the Σ3 (111)[1-10] symmetric tilt grain boundary in fcc Cu, pulled along its normal at 0 K with the lateral lattice held, 12-site bicrystal 2.5 Å across at its narrowest with boundaries 12 Å apart, 450 eV cutoff
functional: r2SCAN meta-GGA
mean lateral stress (at the highest normal stress, tension positive): 8.6 GPa
shear stress on the boundary plane (at the highest normal stress): 0.0 GPa

Ni(Me-amd)2 adsorbed on Si-terminated NiSi2(111), Me-amd: N,N'-dimethylacetamidinate
functional: r2SCAN+rVV10//rev-vdW-DF2
remark: the same calculation in rev-vdW-DF2 missed its lab check on binding energies
Gibbs adsorption energy within the harmonic approximation at 200 °C and 10 Pa: -2.54 eV
Gibbs adsorption energy within the harmonic approximation at 300 °C and 10 Pa: -2.19 eV
Gibbs adsorption energy within the harmonic approximation at 400 °C and 10 Pa: -1.85 eV

amorphous Si3N4 with NH2 and NH (rearranged, 3.4 NH2/nm² replaced by Cl), 1.16 nm² slab cell
functional: r2SCAN+rVV10
remark: a rebuilt layer, which a real surface needn't reach; one patch of a glass that a learned potential made
valence band maximum of the slab's upper half relative to vacuum: -6.34 eV
conduction band edge of the slab's upper half on the absolute (vacuum) scale: -1.90 eV

Pt/o-Hf0.5Zr0.5O2/Pt stack in short circuit ((001)-oriented Pca2_1 film, (111)-oriented metal), monodomain ordered-alloy ferroelectric 8 cation layers thick, fcc Pt constrained to its in-plane lattice, abrupt interfaces, polarization with respect to Fm-3m fluorite
functional: PBEsol with a finer k-mesh on r2SCAN+rVV10 geometries
remark: the same calculation in r2SCAN+rVV10 missed its lab check; the electrode is strained by up to 5.7%; an electrode reconstructed; includes any change in the interface's bonding
electron barrier change ΔΦn upon polarization switching (away from the electrode minus toward it): -0.12 eV